According to r2SCAN-D4/SMD//B3LYP-D4 with no outer waters, the aqueous conversion of [Fe(NH2OH)(H2O)5]³⁺ (octahedral, sextet, ligand bound by 1 O on N, protonated at amine N) to [Fe(NH2OH)(H2O)6]³⁺ (capped octahedral, sextet, ligand bound by 1 O on N, protonated at amine N) (balanced by liquid water; ligand, in any protonation state: hydroxylamine) (remark: not checked against measurements) has a standard Gibbs energy change at 25 °C of 35.8 kJ/mol. According to ωB97M-V/SMD//B3LYP-D4 with no outer waters, the aqueous conversion of [Ce(H2PO4)(H2O)8]³⁺ (tricapped trigonal prismatic, singlet, ligand bound by 1 phosphoryl O, protonated at phosphoryl O ×2) to [Ce(H2PO4)(H2O)7]³⁺ (square antiprismatic, singlet, ligand bound by 1 phosphoryl O, protonated at phosphoryl O ×2) (balanced by liquid water; ligand, in any protonation state: phosphate) (remark: not checked against measurements) has a standard Gibbs energy change at 25 °C of -2.2 kJ/mol. At the r2SCAN-D4/SMD//B3LYP-D4 with no outer waters level, the aqueous conversion of [Co(NH3)5(H2O)]²⁺ (octahedral, quartet) to [Co(NH3)5(H2O)]²⁺ (octahedral, doublet) (remark: not checked against measurements) shows a standard Gibbs energy change at 25 °C of 14.9 kJ/mol. At the r2SCAN-D4/SMD//B3LYP-D4 with no outer waters level, the aqueous conversion of [HfCl2(OH)3(H2O)]⁻ (octahedral, singlet) to [HfCl2(OH)3]⁻ (trigonal bipyramidal, singlet) (balanced by liquid water) (remark: not checked against measurements) shows a standard Gibbs energy change at 25 °C of 18.4 kJ/mol. At the ωB97M-V/SMD//B3LYP-D4 with 12 explicit outer waters and a learned potential's vibrations level, the aqueous conversion of [TiF(OH)3(H2O)2] (octahedral, singlet) to [TiF(OH)3(H2O)] (trigonal bipyramidal, singlet) (balanced by liquid water) (remark: not checked against measurements; unsure by about 10 kJ/mol) shows a standard Gibbs energy change at 25 °C of 1.0 kJ/mol. According to LC-ωPBE-D3(BJ)/SMD//B3LYP-D4 with no outer waters, the aqueous conversion of [Ru(C2H7O7P2)(H2O)5]²⁺ (octahedral, doublet, ligand bound by 1 phosphoryl O, protonated at alcohol O and phosphoryl O ×3) to [Ru(C2H7O7P2)(H2O)4]²⁺ (octahedral, doublet, ligand bound by 1 alcohol OH and 1 phosphoryl O, protonated at coordinated alcohol O and phosphoryl O ×3) (balanced by liquid water; ligand, in any protonation state: 1-hydroxyethane-1,1-diphosphonate) (remark: not checked against measurements) has a standard Gibbs energy change at 25 °C of 6.9 kJ/mol. At the ωB97M-V/SMD//B3LYP-D4 with no outer waters level, the aqueous conversion of [Sn(C2O4)(OH)2(H2O)2] (octahedral, singlet, ligand bound by 2 carboxyl O) to [Sn(C2O4)(OH)2(H2O)3] (pentagonal bipyramidal, singlet, ligand bound by 2 carboxyl O) (balanced by liquid water; ligand, in any protonation state: oxalate) (remark: not checked against measurements) shows a standard Gibbs energy change at 25 °C of 15.2 kJ/mol. At the PBE0-D3(BJ)/SMD//B3LYP-D4 with no outer waters level, the aqueous conversion of [Ni(H2PO4)2(H2O)4] (octahedral, triplet, ligand bound by 2 phosphoryl O, protonated at phosphoryl O ×4) to [Ni(H2PO4)2(H2O)3] (octahedral, triplet, ligand bound by 3 phosphoryl O, protonated at phosphoryl O ×4) (balanced by liquid water; ligand, in any protonation state: phosphate) (remark: not checked against measurements) shows a standard Gibbs energy change at 25 °C of 17.8 kJ/mol. According to r2SCAN-D4/SMD//B3LYP-D4 with no outer waters, the aqueous-phase transformation of the distorted octahedral complex [MoO2F(OH)(H2O)2] into the trigonal bipyramidal complex [MoO2F(OH)(H2O)] (both singlets) (atom balance closed with H2O(liq)) (remark: not checked against measurements) has a standard Gibbs energy change at 25 °C of 10.7 kJ/mol. According to LC-ωPBE-D3(BJ)/SMD//B3LYP-D4 with no outer waters, the aqueous conversion of [Cu(H2O)6]²⁺ (octahedral, doublet) to [Cu(H2O)5]²⁺ (square pyramidal, doublet) (atom balance closed with H2O(liq)) (remark: not checked against measurements) has a standard Gibbs energy change at 25 °C of -0.2 kJ/mol. According to r2SCAN-D4/SMD//B3LYP-D4 with no outer waters, the aqueous conversion of [Ru(SO4)2(H2O)4]⁻ (octahedral, doublet, ligand bound by 2 sulfuryl O) to [Ru(SO4)2(H2O)3]⁻ (octahedral, doublet, ligand bound by 3 sulfuryl O) (balanced by liquid water; ligand, in any protonation state: sulfate) (remark: not checked against measurements) has a standard Gibbs energy change at 25 °C of 20.3 kJ/mol. According to LC-ωPBE-D3(BJ)/SMD//B3LYP-D4 with no outer waters, the aqueous conversion of [In(C3H6NO2)(H2O)4]²⁺ (octahedral, singlet, ligand bound by 1 amine N and 1 carboxyl O) to [In(C3H7NO2)(OH)(H2O)4]²⁺ (octahedral, singlet, ligand bound by 1 carboxyl O, protonated at amine N) (balanced by liquid water; ligand, in any protonation state: L-alaninate) (remark: not checked against measurements) has a standard Gibbs energy change at 25 °C of 9.7 kJ/mol. According to r2SCAN-D4/SMD//B3LYP-D4 with no outer waters, the aqueous conversion of [Cu(CH5N)(H2O)5]²⁺ (octahedral, doublet, ligand bound by 1 amine N) to [Cu(CH5N)(H2O)4]²⁺ (square pyramidal, doublet, ligand bound by 1 amine N) (balanced by liquid water; ligand, in any protonation state: methylamine) (remark: not checked against measurements) has a standard Gibbs energy change at 25 °C of 5.0 kJ/mol. According to LC-ωPBE-D3(BJ)/SMD//B3LYP-D4 with no outer waters, the aqueous conversion of [Hg(SO4)(H2O)5] (octahedral, singlet, ligand bound by 1 sulfuryl O) to [Hg(SO4)(H2O)3] (seesaw, singlet, ligand bound by 1 sulfuryl O) (balanced by liquid water; ligand, in any protonation state: sulfate) (remark: not checked against measurements) has a standard Gibbs energy change at 25 °C of -0.5 kJ/mol. According to r2SCAN-D4/SMD//B3LYP-D4 with no outer waters, the aqueous conversion of [CoCl(OH)(H2O)4]⁺ (octahedral, singlet) to [CoCl(OH)(H2O)4]⁺ (octahedral, quintet) (remark: not checked against measurements; a closed shell was kept, though an open one is lower; a species may have a lower form) has a standard Gibbs energy change at 25 °C of -0.9 kJ/mol. At the r2SCAN-D4/SMD//B3LYP-D4 with no outer waters level, the aqueous conversion of [Ru(C3H2O4)2(H2O)2]⁻ (octahedral, doublet, ligand bound by 4 carboxyl O) to [Ru(C3H2O4)(C3H3O4)(OH)(H2O)2]⁻ (octahedral, doublet, ligand bound by 3 carboxyl O, protonated at carboxyl O) (balanced by liquid water; ligand, in any protonation state: malonate) (remark: not checked against measurements) shows a standard Gibbs energy change at 25 °C of 20.3 kJ/mol.